First-principles data

r²SCAN predicts that Co2Hf2NbN5 in P1 has a density of 9.70 g/cm³, an energy above competing phases of 77 meV/atom and a cohesive energy of 6.34 eV/atom.